DFT results

With r²SCAN with HSE06 band edges, we obtain for Mo on Al's site in CuAu-ordered GaAlAs2 (P-4m2) (an ordered alloy) a ZPL position for hole capture by a center of charge 0 of 1.03 eV, a reorganisation energy λ for hole capture by a centre of charge 0 of 0.07 eV and a FWHM at room temperature of the luminescence from hole capture by a centre of charge 0 of 0.14 eV.
With r²SCAN+rVV10, we obtain for CF4 adsorbed on Mo(110), with half a layer of O in threefold hollows (2×1) (coverage 0.89 per nm², intact) (remark: not checked against measurements) an adsorption energy (negative if bound) of -0.27 eV.
With one-shot HSE06 on r²SCAN+rVV10 orbitals and geometries, we obtain for C2/m β-Ga2O3 as a free-standing (-201) film of 6 cation layers (Miller indices referred to a 12.2 × 3.0 × 5.8 Å cell, under +2% biaxial strain, clean surfaces) (remark: not checked against measurements; the k-mesh can miss a band edge) an ionization energy averaged over both surfaces of 8.77 eV, a χ (mean of both faces) of 4.83 eV and a calculated band gap (counting any surface states) of 3.94 eV.
With r²SCAN+rVV10, we obtain for hydroxylated m-HfO2(001) (7.6 bridging OH nm⁻²) after exchange of 0.9 OH nm⁻² for F (surface unit cell of 1.05 nm²) (remark: from a provisional projection) an ICOHP_avg,before of retained Hf–O back bonds for surface Hf that ends up bonded to 1 added F of -4.76 eV and an average Hf-O back-bond ICOHP after surface modification (unbroken bonds, surface Hf with 1 added F) of -4.83 eV.